With r2SCAN, we obtain for a Rh3Si4(100) slab (space group Pnma) (Rh-terminated, with Si beneath) a WF of 4.82 eV.
With r2SCAN, we obtain for an Al11Hf4Si(001) slab (space group Pmmm) (terminated by 2 Al, with Al beneath) a WF of 4.30 eV.
With r2SCAN, we obtain for a RuY2Zn(100) slab (space group P4/mmm) (terminated by 2 Y, with RuZn beneath) a WF of 3.20 eV.
Calculations on the (100) surface of Nb4FeP (space group P4/mcc) (ending in half a plane of P over Nb) with r2SCAN yield a WF of 4.12 eV.